isolated ZnO(0001) slab of 4 cation planes built from the P6_3mc wurtzite phase, 2×2 cell, with 1 × (O²⁻ added on the positive face and O²⁻ taken off on the negative face) per 36 Å² cell by one-shot HSE06 on r²SCAN+rVV10 orbitals and geometries (remark: not checked against measurements; rough, as the bare film leaves this phase) => energy change from the bare film (per pair of charges put on the faces, negative if favorable) 1.453 eV